WC predicts that Ge3SeTe2 in No. 139 (remark: without LO-TO splitting) has a highest-frequency Γ mode without LO–TO splitting of 123 1/cm.